| Crystal | Symmetry | System | Method | Remark | Result |
|---|---|---|---|---|---|
| hafnium oxide | Pca21 | C atom occupying an O lattice site (CO), at the O site with 4 Hf neighbors (average distance 2.18 Å), spin moment 0 μB in the +4 charge state and 1 μB in the +3 charge state, with the +4 charge state in a metastable structure | HISS | it has rearranged away from the named sites; such values missed their lab check | vertical emission energy if radiative (electron capture at charge +4) 2.33 eV; vertical photoionization energy (electron release from charge +3) 5.67 eV; vertical emission energy if radiative (hole capture at charge +3) 1.30 eV; vertical photoionization energy (hole release from charge +4) 4.63 eV |
| hexagonal La2O3 | P-3m1 | Si on La's site, net spin 1 μB at charge 0 and 0 μB at charge -1, in a metastable form at charge 0 | r²SCAN | one charge is never the lowest (negative U); such energies were too low in their lab check | vertical emission energy if radiative (electron capture at charge 0) 0.07 eV; vertical photoionization energy (electron release from charge -1) 2.55 eV |
| diamond-cubic germanium | Fd-3m | substitutional Pd impurity (PdGe), total magnetization (μB): 1 for q = +1, 0 for q = 0 | HISS | the spin is unsure; such values missed their lab check | vertical emission energy if radiative (electron capture at charge +1) 0.82 eV; vertical photoionization energy (hole release from charge +1) 0.25 eV |
| gallium antimonide-I | - | Ga on the Sb site (GaSb), total magnetization (μB): 0 for q = 0, 1 for q = -1 | HSE | the spin is unsure; depends on the cell's size; such energies were too low in their lab check | vertical emission energy if radiative (electron capture at charge 0) 0.65 eV; vertical photoionization energy (electron release from charge -1) 0.70 eV; vertical emission energy if radiative (hole capture at charge -1) 0.07 eV; vertical photoionization energy (hole release from charge 0) 0.12 eV |
| bixbyite yttrium oxide | - | Ti atom occupying an Y lattice site (TiY), Y site, CN = 6 (O), d_avg = 2.28 Å, M = 1 μB (q = 0), 2 μB (q = -1) | HISS | a lower electronic state was found; the host also self-traps holes; such values missed their lab check | vertical emission energy if radiative (hole capture at charge -1) 4.33 eV |
| alpha-alumina | - | N atom occupying an O lattice site (NO), total magnetization (μB): 1 for q = 0, 0 for q = -1 | r²SCAN | such energies were too low in their lab check | vertical emission energy if radiative (electron capture at charge 0) 3.46 eV; vertical photoionization energy (electron release from charge -1) 6.32 eV; vertical emission energy if radiative (hole capture at charge -1) 0.83 eV; vertical photoionization energy (hole release from charge 0) 3.69 eV |
| ordered Hf0.5Zr0.5O2 | Pc | vacancy–Sc defect pair (VO–ScHf), O site, CN = 2 Hf + 1 Zr, ⟨d⟩ = 2.11 Å, M = 0 μB (q = +1) and 1 μB (q = 0) | r²SCAN | such energies were too low in their lab check | vertical emission energy if radiative (electron capture at charge +1) 0.23 eV; vertical photoionization energy (electron release from charge 0) 2.27 eV |
| wurtzite GaN | P63mc | F on N's site next to S on N's site, net spin 1 μB at charge +2 and 0 μB at charge +1 | r²SCAN | one charge is never the lowest (negative U); the pair isn't bound at some charges; such energies were too low in their lab check | vertical emission energy if radiative (electron capture at charge +2) 0.34 eV; vertical photoionization energy (electron release from charge +1) 2.27 eV; vertical emission energy if radiative (hole capture at charge +1) 0.09 eV; vertical photoionization energy (hole release from charge +2) 2.03 eV |
| rutile TiO2 | P42/mnm | vacancy of Ti, net spin 1 μB at charge -3 and 0 μB at charge -4 | r²SCAN | one charge is never the lowest (negative U); one charge would lose its carrier to a band; depends on the cell's size; such energies were too low in their lab check | vertical emission energy if radiative (electron capture at charge -3) 1.37 eV |
| cubic scandium oxide | - | vacancy on the O sublattice (VO), total magnetization (μB): 0 for q = +2, 1 for q = +1 | HSE | such energies were too low in their lab check | vertical emission energy if radiative (electron capture at charge +2) 1.13 eV; vertical photoionization energy (electron release from charge +1) 3.40 eV; vertical emission energy if radiative (hole capture at charge +1) 2.30 eV; vertical photoionization energy (hole release from charge +2) 4.58 eV |
| 4H-SiC | P63mc | vanadium (V, which isn't a vacancy) on Si's site next to a vacancy of C, on the hexagonal site of C and the quasi-cubic site of Si, net spin 0 μB at charge -1 and 1 μB at charge -2, in a metastable form at charge -1 | HSE | may be a broken-symmetry spin state; a lower electronic state was found; such energies were too low in their lab check | vertical emission energy if radiative (electron capture at charge -1) 0.50 eV; vertical photoionization energy (electron release from charge -2) 1.34 eV; vertical emission energy if radiative (hole capture at charge -2) 1.80 eV; vertical photoionization energy (hole release from charge -1) 2.64 eV |
| sphalerite (zinc sulfide) | - | Ni atom occupying a Zn lattice site (NiZn), total magnetization (μB): 2 for q = 0, 1 for q = -1 | HSE | such energies were too low in their lab check | vertical emission energy if radiative (electron capture at charge 0) 0.81 eV; vertical photoionization energy (electron release from charge -1) 1.32 eV; vertical emission energy if radiative (hole capture at charge -1) 2.06 eV; vertical photoionization energy (hole release from charge 0) 2.57 eV |
| monoclinic gallium oxide | - | K atom occupying a Ga lattice site (KGa), at the Ga site with 4 O neighbors (average distance 1.84 Å), spin moment 4 μB in the +2 charge state and 3 μB in the +1 charge state, with the +1 charge state in a metastable structure | r²SCAN | the same atoms are lower as another defect; the spin is unsure; one charge would lose its carrier to a band; such energies were too low in their lab check | vertical emission energy if radiative (electron capture at charge +2) 2.54 eV |
| monoclinic ZrO2 | P21/c | Y on Zr's site, net spin 1 μB at charge 0 and 0 μB at charge -1 | HISS | the same atoms are lower as another defect; such values missed their lab check | vertical emission energy if radiative (electron capture at charge 0) 3.61 eV |
| low quartz (silica) | - | Ag atom occupying a Si lattice site (AgSi), μ_tot(q = -2) = 1 μB, μ_tot(q = -3) = 0 μB, q = -2 in a metastable atomic configuration | HISS | an unsure charge correction; such values missed their lab check | vertical emission energy if radiative (electron capture at charge -2) 0.77 eV; vertical photoionization energy (electron release from charge -3) 4.02 eV; vertical emission energy if radiative (hole capture at charge -3) 4.95 eV; vertical photoionization energy (hole release from charge -2) 8.20 eV |
| C | Fd-3m | Sn on C's site next to interstitial H, net spin 0 μB at charge +1 and 1 μB at charge 0 | r²SCAN | the pair isn't bound at some charges; such energies were too low in their lab check | vertical emission energy if radiative (electron capture at charge +1) 1.44 eV; vertical photoionization energy (electron release from charge 0) 3.73 eV; vertical emission energy if radiative (hole capture at charge 0) 0.63 eV; vertical photoionization energy (hole release from charge +1) 2.92 eV |